First-principles data

compound  case  functional  remark  result
low quartz (SiO2)  N_O-Hf_Si complex, charge +1, spin 1, about C1 symmetry, nucleus: Si with 3 O at 1.59 to 1.60 Å and 1 N at 1.81 Å, 1.81 Å from the atom with the most spin  r2SCAN on HSE06 geometries  the isotropic part lacks core polarization  Si-29 contact hyperfine constant 32.2 MHz; ²⁹Si anisotropic HFCC A_aniso (A∥ = A_iso + 2A_aniso) -0.85 MHz
Cl elimination from adsorbed SiCl4 to adsorbed SiCl3 on Si-terminated PtSi(011) (lattice axes b < a < c) carrying 5.1 F/nm²  A = 1.58 nm²  rev-vdW-DF2  the surface itself rearranges; the layer rearranges into a higher form than its reference, and a lower one may exist  r(Cl···Si) of the scissile bond in the transition structure 2.17 Å; imaginary frequency of the transition state (magnitude, rigid slab) 88 1/cm; transition-state net Bader charge of the adsorbate -0.11 e; change in forward activation energy on including zero-point energy -0.02 eV
the gas-phase protolysis Ru(dmpd)2 + HI → Ru(dmpd)I + Hdmpd  Hdmpd: 2,4-dimethyl-1,3-pentadiene, dmpd: 2,4-dimethylpentadienyl  transition-state theory with Eckart tunneling on r2SCAN-D4//ωB97X-D3(BJ)  the same calculation in ωB97M-V missed its lab check on rates  log10 k_HPL at 100 °C (k in cm³/molecule/s) -14.1; log10 k_HPL at 200 °C (k in cm³/molecule/s) -14.0; log10 k_HPL at 300 °C (k in cm³/molecule/s) -14.0; log10 k_HPL at 400 °C (k in cm³/molecule/s) -14.0
GaN(10-10):NH2,H (one NH2 per top Ga, one H per top N) + 2.0 HF nm⁻²  cell area 0.99 nm²  rev-vdW-DF2//r2SCAN+rVV10  -  shift of the vacuum level from the unmodified surface, relative to the potential deep in the slab 0.23 eV
nitrogen migration along a Σ5 [001](210) symmetric tilt grain boundary of bcc-Mo  -  RPBE  the same calculation in r2SCAN missed its lab check; may depend on the cell's width  energy barrier for interstitial nitrogen migration parallel to [001] 0.84 eV
the reaction SiH2Cl2* → SiHCl2* + H* on Si-terminated C54-TiSi2(111) precovered with 5.9 I per nm²  1.36 nm² cell  optB88-vdW//rev-vdW-DF2  the same calculation in rev-vdW-DF2 missed its lab check on clean surfaces' barriers; the surface itself rearranges; the layer rearranges into a lower form than its reference; the layer has a lower arrangement that the search missed; counts from the reactant's rearranged layer; the top may be too high, as its layer is in a higher form than the reactant's  ETS − EIS, with the adsorbed reactant as initial state 1.20 eV
the gas-phase protolysis Rh(MeCp)(chd) + CH3OH → Rh(CH3O)(chd) + MeCpH  MeCpH: 1-methylcyclopentadiene, chd: 1,3-cyclohexadiene  ωB97M-V//ωB97X-D3(BJ)  -  Eckart transmission coefficient for the highest-energy transition state at 100 °C 1; Eckart transmission coefficient for the highest-energy transition state at 200 °C 1; Eckart transmission coefficient for the highest-energy transition state at 300 °C 1; Eckart transmission coefficient for the highest-energy transition state at 400 °C 1
transition state for diffusion of N into the ferromagnetic Co(0001) surface  the least strongly bound of 4.2 N/nm² adsorbed atoms (2 per cell), the others staying on the surface, on the path between its preferred site in the top 2.15 Å and its preferred site 2.15 to 4.3 Å below the surface  rev-vdW-DF2  -  maximum displacement d_max of any host atom in response to all N in the supercell 0.27 Å; lattice distortion energy of the host per cell, induced by all N atoms together 1.31 eV